Calculated properties

At the r2SCAN on HSE06 geometries level, S on N's site next to a vacancy of Ga in wurtzite GaN (P63mc) (charge 0, spin 1, about C1 symmetry, nucleus: Ga with 4 N at 1.93 to 1.97 Å, 1.93 Å from the atom with the most spin) shows a ⁶⁹Ga quadrupolar coupling constant CQ of 16.3 MHz and a Voronoi spin population of the atom of -0.007 electrons.